Calculated properties

the gas-phase dissociative ionization e⁻ + SiH(OEt) → SiH + OEt⁺ (rearranged) + 2 e⁻ by B2GP-PLYP-D3(BJ)//ωB97X-D3(BJ) (remark: not checked against measurements) -> thermodynamic threshold energy at 0 K 10.93 eV
the gas-phase dissociative electron attachment e⁻ + GeH3(OiPr) → GeH3 + OiPr⁻ by r2SCAN-D4//ωB97X-D3(BJ) (remark: not checked against measurements) -> thermodynamic threshold energy at 0 K 1.82 eV
a-InGaZnO₄ (cooling rate 3 K/ps), Zn atom (bonded to 4 O; 3.89 Å from the defect) at an O vacancy (charge 0; the missing O was bonded to 2 In and 1 Zn; nearest metals Zn at 1.6 Å, In at 1.9 Å, In at 1.9 Å, Ga at 3.3 Å and Zn at 3.6 Å) by HSE06 on r2SCAN geometries (remark: such values missed their lab check; a learned potential made the glass) -> electric quadrupole interaction constant C_Q(⁶⁷Zn) -21.6 MHz
amorphous phase of In-Ga-Zn-O with 3:2:1 cation stoichiometry, In atom (neighbours O at 2.03, 2.07, 2.11 and 2.17 Å; nearest metal Ga at 3.24 Å; 4.17 Å from the defect) at an O vacancy (charge +1; the missing O was bonded to 1 In, 2 Ga and 1 Zn; nearest metals In at 2.0 Å, Ga at 2.0 Å, Zn at 2.5 Å, Ga at 2.5 Å and Ga at 3.5 Å) by HSE06 on r2SCAN geometries (remark: a learned potential made the glass; this form is never the stable one in HSE06) -> local s spin magnetization inside the PAW sphere -0.001 electrons, p component of the local spin magnetization in the PAW sphere -0.002 electrons, d contribution to the atomic spin moment inside the PAW sphere 0.000 electrons
sulfur diffusion along the Σ5 (310)[001] symmetric tilt grain boundary in fcc silver by DFT (r2SCAN) (remark: this method missed its lab check; may depend on the cell's width) -> activation energy for migration of the S interstitial or interstitialcy along [13̄0] 0.69 eV
amorphous Si3N4 with 4.3 NH2 and 4.3 NH per nm², etch step (*N)3SiF + HF(g) + HF(g) → (*N)2SiF2 + *NH + HF(g) (HF breaking the Si-N back bond, with a second HF as the proton's relay), at the Si that starts bonded to F at 1.61, N at 1.74, N at 1.74 and N at 1.75 Å, whose 1.74 Å bond breaks, 1.16 nm² cell by HSE06-D3(BJ)//r2SCAN+rVV10 (remark: one patch of a glass that a learned potential made; one site of one small amorphous model; the surface is metastable, as it has a lower form) -> calculated E_gap (thin slab, incl. surface states, before reaction) 4.51 eV, pre-reaction highest occupied energy level of the slab with respect to vacuum -5.37 eV, vacuum-aligned LUMO level of the starting slab -0.86 eV
amorphous phase of In-Ga-Zn-O with 1:2:1 cation stoichiometry, O atom (bonded to 2 In, 1 Ga and 1 Zn; 3.71 Å from the defect) at an O vacancy holding one H (charge -1; as H on metal; the missing O was bonded to 1 In and 2 Ga; nearest metals Ga at 1.9 Å, In at 2.5 Å, Ga at 2.7 Å, In at 3.0 Å and In at 3.6 Å) by DFT (r2SCAN) (remark: such values missed their lab check; a learned potential made the glass; metals trap two of the electrons, and in HSE06 such forms are almost never as stable as charge +1; includes a lasting rearrangement of the glass) -> ¹⁷O quadrupole coupling constant (C_Q) 2.68 MHz, asymmetry parameter of the nuclear quadrupole interaction 0.41
CH₃OH on F-precovered Ir(111) (11.6 F/nm²), lateral cell area: 1.03 nm² by r2SCAN+rVV10//rev-vdW-DF2 (remark: the same calculation in rev-vdW-DF2 missed its lab check on clean surfaces) -> surface binding energy of the adsorbate, Eb (negative if bound) -2.25 eV, coverage-induced change in adsorption energy from the clean surface (positive if weaker) -1.35 eV
aqueous Ga(OH)₂(H₂O)-PH₂ + OH⁻ reaction (Ga–P cleavage, GaP cluster model), 4 further explicit waters, etchant at 1 mol/L, an alternative to the lowest path found, hydrolysis by PBE0-D3(BJ)/SMD//B3LYP-D4 (remark: this method missed its lab check; the metal has fewer neighbors than in many solids, so may react far more easily than its film; the metal may hold too few waters; ωB97M-V's barriers on metals are below measured ones) -> ΔG‡(25 °C, largest rise from reactants or any earlier minimum) 100.6 kJ/mol
amorphous W₂N with one W atom replaced by Mg, unweighted average over sites by DFT (r2SCAN) (remark: not checked against measurements; a learned potential made the glass; only 2 sites gave a value; sites were chosen for an easy hop of the host's atom) -> attractive interaction energy with a neighbouring W vacancy (negative if repulsive) 0.13 eV, Em into a neighbouring V_W 0.66 eV, ΔQ relative to W self-diffusion (ΔEm − Eb, vacancy mechanism, Eb > 0 for attraction) -1.73 eV
gas-phase dissociative ionization e⁻ + acnac → CH3C(O)CHC(CH3)NCH2 + H⁺ + 2 e⁻, parent molecule: the neutral radical of the 4-methylamino-3-penten-2-onato ligand by CCSD(T)//ωB97X-D3(BJ) (remark: not checked against measurements) -> thermodynamic threshold energy at 0 K 15.48 eV
aqueous [Ru(C6H5N3)(OH)(H2O)4]²⁺, octahedral, doublet, ligand bound by 1 ring N, protonated at ring N; ligand, in any protonation state: benzotriazole by B3LYP-D4/C-PCM with no outer waters -> O-H bond distance (most positive H) 0.974 Å, ZPVE 593.0 kJ/mol, CN_Ru 6